Calculated properties

Ti3PbSr2O9 (P4/mmm), (001)-plane biaxial strain: +0.5% by r2SCAN → average volume per atom 12.1 Å^3/atom